DFT results

amorphous InGaZnO4 (cooled at 270 K/ps), Ga atom (bonded to 4 O; 2.67 Å from the defect) at interstitial H (charge +1; as a hydroxyl; nearest metals Ga at 2.3 Å, In at 2.5 Å, Ga at 2.5 Å, Zn at 2.6 Å and Ga at 2.7 Å) / LAK on r2SCAN geometries (remark: such values missed their lab check; a learned potential made the glass) / quadrupole interaction constant C_Q of the ⁷¹Ga nucleus 17.9 MHz